We ran PET-OMAD-S (machine-learned potential) on ScZn2 in P-3m1 and found that its modulus of rigidity (Hill average) is 34.31 GPa, its modulus of elasticity (Hill average) is 90.30 GPa, its second-order elastic constant C11 is 135.1 GPa, its second-order elastic constant C12 is 66.17 GPa, its second-order elastic constant C13 is 42.76 GPa and its second-order elastic constant C33 is 162.0 GPa.

When Rb2NaInCl4 in P2/m is calculated with DFT-PBEsol, the formation energy is -1.62 eV per atom.

We ran rVV10 on ScSbSe3 in P21/m (+2% uniaxial strain along [100], other dimensions held) and found that its strain energy is 2.579 meV per atom and its uniaxial stress σ (positive in tension) is 1.496 GPa.

We ran HSE06+D3(BJ) on PdSnTe4 in C2/m and found that its calculated energy gap is 0.00 eV.

We ran DFT-PBEsol on Be₃Hg₂ZnSe₆ in #156 and found that its second-order elastic constant C44 is 18.00 GPa, its VRH Poisson's ratio is 0.328, its longitudinal sound velocity v_l (polycrystalline) is 3.887 km/s, its polycrystalline shear wave velocity is 1.966 km/s and its elastic-constant Debye temperature T_D is 236.4 K.

When LaY2Cd3 in P-3m1 is calculated with SCAN (remark: doubtful: it includes the strain energy of another functional's geometry), the E_mix (ref. LaCd and YCd, both Pm3̄m) is 17.68 meV per atom.

We ran DFT-r2SCAN on Cs2NaRhF6 in Fm-3m (+4.5% biaxial strain in the (001) plane) and found that its lowest ω_opt(Γ) (< 0 if imaginary) is 66.30 cm-1, its average high-frequency dielectric constant is 2.411, its n_∞ (orientational average) is 1.553 and its signed birefringence (n_ε − n_ω) is -0.006.

When LuCo₂B₂ in #70 is calculated with DFT-PBEsol (remark: without LO-TO splitting), the ω_max(Γ) is 794 cm-1.

When GeHfO3 in P21/m is calculated with DFT-r2SCAN, the formation energy is -2.67 eV per atom.

When Al₆Si₅ in #167 (-1.6% biaxial strain parallel to (0001)) is calculated with r²SCAN+D3(BJ)-ATM, the mean atomic volume is 18.6 A^3/atom.

When nickel stannate in #148 (-2.25% strain along the [112̄0] axis, no transverse cell relaxation) is calculated with DFT-HSE06, the mean nearest-neighbor separation is 2.012 Å, the smallest first-neighbour distance of nickel is 2.029 Å and the distance from Ni to its farthest first-shell neighbor is 2.138 Å.

When YTaGa in P4/nmm (on the lattice of ScTaGa) is calculated with DFT-HSE06, the density of states within about 0.2 eV of the Fermi energy is 0.476 states/eV per atom.

When Y₆In₃PN₂ in #12 (fixed Sc₆In₃PN₂ cell) is calculated with DFT-PBEsol, the density of states within about 0.4 eV of the Fermi energy is 0.442 states/eV per atom.

We ran DFT (LDA) on Cu₂ZnCl₄ in #121 (remark: doubtful: it includes the strain energy of another functional's geometry) and found that its formation energy is -0.86 eV per atom.

When VPtSSe₃ in #6 is calculated with r²SCAN+D3(BJ), the net magnetization is 0.17 μ_B/atom.

We ran r²SCAN+SOC on CoMg in #221 and found that its density of states within about 0.2 eV of the Fermi energy is 1.860 states/eV per atom, its maximum atom-resolved spin moment is 1.393 Bohr magnetons and its magnitude of the largest atomic orbital magnetic moment is 0.152 Bohr magnetons.